Computed values

alpha-Al2O3 (#167), calcium–hydrogen complex (Ca_Al–H_i), charge +2, spin 1, about C1 symmetry, nucleus: Al with 6 O at 1.80 to 2.12 Å, 5.85 Å from the atom with the most spin; PBEsol on HSE06 geometries (remark: the isotropic part lacks core polarization); isotropic ²⁷Al HFCC: -6.91 MHz; ²⁷Al dipolar hyperfine coupling b (A∥ = a_iso + 2b): 0.06 MHz
AlN, calcium–magnesium complex (Ca_Al–Mg_Al), charge 0, spin 1, about Cs symmetry, nucleus: Al with 4 N at 1.87 to 1.88 Å, 4.86 Å from the atom with the most spin, mean of 2 alike; HSE06 (remark: the ground state is unsure; the isotropic part lacks core polarization); isotropic ²⁷Al HFCC: -14.0 MHz; ²⁷Al dipolar hyperfine coupling b (A∥ = a_iso + 2b): 0.47 MHz